First-principles data

We ran r2SCAN+rVV10 with HSE06 band edges on a H interstitial defect in WSeS (space group P-6m2, No. 187) and found that its transition level above valence band (+1/0) is 1.12 eV and its transition level below conduction band (+1/0) is 0.05 eV.